{"compound": "Cs2TiSeS2", "space_group": "Cmcm", "method": "r2SCAN+rVV10", "average electron effective mass [m0]": 1.10}
{"compound": "Sn₃KAs₃", "space_group": "Pnma", "method": "r2SCAN+rVV10", "average electron effective mass [m0]": 0.31}
{"compound": "Rb2BiNpSe4", "space_group": "P2/m", "method": "r2SCAN+rVV10", "average electron effective mass [m0]": 0.37}
{"compound": "AlNb₃P₆O₂₄", "space_group": "R3", "method": "DFT-r2SCAN", "average electron effective mass [m0]": 6.70}
{"compound": "CaMnI4", "space_group": "C2/m", "method": "r2SCAN+U+rVV10", "average electron effective mass [m0]": 1.30}
{"compound": "Ag5SbS4", "space_group": "Cmc21", "method": "DFT-r2SCAN", "average electron effective mass [m0]": 0.28}
{"compound": "HfAgKCl₆", "space_group": "P3̄1c", "method": "r2SCAN+rVV10", "average electron effective mass [m0]": 5.10}
{"compound": "MnBa₂Te₃", "space_group": "Pnma", "method": "r2SCAN+rVV10", "average electron effective mass [m0]": 0.58}
{"compound": "TaCsSBr₄", "space_group": "C2", "method": "r2SCAN+rVV10", "average electron effective mass [m0]": 1.60}
{"compound": "ZnInCl3", "space_group": "Cc", "method": "r2SCAN+rVV10", "average electron effective mass [m0]": 1.60}
{"compound": "SnMnF₄", "space_group": "P1̄", "method": "r2SCAN+U", "average electron effective mass [m0]": 0.67}
{"compound": "Cr₂ScNa₃Te₆", "space_group": "C2/m", "method": "r2SCAN+rVV10", "average electron effective mass [m0]": 2.70}